When Sc4GaAs5 [Imm2] (on the lattice of In4GaAs5) is calculated with optB88-vdW, the computed E_gap is 1.31 eV.
We ran DFT-HSE06 on tetragonal ordered Sn₀.₇₅Ge₀.₂₅O₂ [P4̄m2] and found that its computed E_gap is 2.83 eV.
We ran r2SCAN+rVV10 on TiNi2B2 [I4/mmm] and found that its computed E_gap is 0.00 eV.
When AgPN2 [I-42d] (at 4 GPa) is calculated with ωB97X, the computed E_gap is 8.64 eV.